Simulation summary

BaSiS₃ (C2/m)
functional: HSE06
optical transition energy (median): 8.039 eV

CaMgCu (P4/nmm)
functional: HSE06
bulk elastic modulus: 37 GPa

FrSnBr₃ (Pm3̄m), neutral Br vacancy (V_Br), periodic cell with 35 atoms
functional: PBEsol
theoretical largest gap near EF: 0.417 eV
theoretical occupied-unoccupied gap: 0.000 eV

ruthenium monosulfide (RuS) (P4/nmm), 2D form, thickness 1 layer
functional: r²SCAN+D3(BJ)
mean nearest-neighbour (NN) spacing: 2.291 Å
thickness between the outermost atoms: 2.476 Å
lattice parameter a: 3.855 Å